Task: estimate the PBE result for monoclinic Al3InN6Sc2 [Cm].
Answer: mean separation ⟨d⟩ between scandium and its 6 closest neighbors 2.203 Å and mean separation ⟨d⟩ between aluminum and its 6 closest neighbors 2.149 Å

Task: estimate the r²SCAN result for a 2D slab of AsPSi2.
Answer: CBM depth below vacuum 3.82 eV

Task: estimate the SevenNet-l3i5 (machine-learned potential) result for a (110) slab of cubic BeCuIrLi [F-43m] (9.8 Å film).
Answer: surface energy per unit area 1.30 J/m²

Task: estimate the PBEsol result for rhombohedral AlBi2O6Sc [R3].
Answer: ΔHf -2.29 eV/atom

Q: What does LDA give for a (001) slab of tetragonal Pd4Se [P-42_1c] (8.5 Å film) (remark: doubtful: it includes the strain energy of another functional's geometry)?
A: The surface energy per unit area is 1.63 J/m².

Q: What does LDA give for the point defect Si_Ge^0 in rhombohedral GeSi3 [R-3m] (32-atom cell, Si-rich)?
A: The ΔEf is 2.82 eV.

Task: estimate the r²SCAN result for tetragonal As2BaZn2 (remark: doubtful).
Answer: DOS within ~0.2 eV of EF 0.024 states/eV per atom

Q: What does PBE give for a (001) slab of orthorhombic AsZn [Pbca] (7.6 Å film)?
A: The average nearest-neighbour interatomic distance is 2.455 Å, the film thickness t from the outermost nuclear positions is 5.635 Å and the min. internuclear distance is 2.416 Å.